We ran DFT-r2SCAN on PdSe (space group P42/m) and found that its top edge of the filled d states is -0.84 eV. We ran DFT-r2SCAN on verbeekite (palladium diselenide) and found that its top edge of the filled d states is -1.37 eV. When La5Pt6 (space group Cmmm) is calculated with DFT-r2SCAN, the top edge of the filled d states is -0.32 eV.